Simulation summary

With r²SCAN, we obtain for Er substituting for Al in Al3InP4 (#215) (ordered alloy) a Bader charge on Er for defect charge state q = 0 of 1.76 e.
With r2SCAN+rVV10, we obtain for Er substituting for Cd in wurtzite cadmium sulphide a Bader charge on Er for defect charge state q = +1 of 1.94 e.